{"formula": "bare Ru(0001)", "case": "surface Ru atom (bonded to 9 Ru, and to Co of the adsorbate; level with the adsorbate-free surface's top heavy atom; one of 3 alike) beside the adsorbed product of the step Co(C5H5)(CO)* → Co(C5H5)* + CO* (earlier: CoCp(CO)2 dissociates at its bond to CO), coverage 0.99 per nm²", "xc": "r²SCAN on r²SCAN+rVV10 geometries", "remark": "not fully relaxed in its magnetic state; may be in another magnetic state; the product may have lower forms", "Bader charge of Ru (ground state) [e]": -0.04, "Bader charge of Ru (with the core hole, counting its charge) [e]": -0.34}